DFT results

Within hybrid DFT (HSE06), Na3RhF6 (Fm-3m, no. 225) is found to have a calculated smallest valence-to-conduction band separation at the same k-point of 4.64 eV.
Within r²SCAN, with a core hole, RhSiP (F-43m, no. 216) (element: Rh) is found to have a mean Rh 3d5/2 BE (with core hole) of 308.17 eV and a span of 3d5/2 XPS binding energies over all rhodium sites of 0.00 eV.